Calculated properties

We ran HSE06 hybrid DFT on the (010) surface of Ga2Si2O7 (P21/c) (4.7 Å film) and found that its CBM depth below vacuum is 4.28 eV.

When a two-dimensional (2D) nanosheet of monoclinic HfTeSe4 (C2/m) (3L) is calculated with optB88-vdW, the CBM depth below vacuum is 4.98 eV.

We ran rMGGAC on a sheet of SbSe2 (C2/m) (1 layer) and found that its CBM depth below vacuum is 3.70 eV.

When a (11-20)-oriented trigonal BaAlSnH surface (P3m1) (film thickness 6.9 Å) is calculated with HSE06 hybrid DFT, the CBM depth below vacuum is 3.64 eV.

When a two-dimensional (2D) nanosheet of monoclinic HfTiSnS6 (Cm) (1L) is calculated with r²SCAN+D3(BJ), the CBM depth below vacuum is 5.69 eV.

We ran r²SCAN+D4 on the (11-20) surface of LiO (P-6m2) (6.2 Å film) and found that its CBM depth below vacuum is 1.84 eV.

When a (001)-oriented monoclinic ordered KTe0.5Se1.5 surface (P21/c) (film thickness 18.8 Å) is calculated with DFT (PBEsol), the CBM depth below vacuum is 3.55 eV.

We ran DFT-LDA on a (010)-oriented monoclinic Cs2BaCd2O4 surface (C2/m) (film thickness 4.0 Å) and found that its CBM depth below vacuum is 1.15 eV.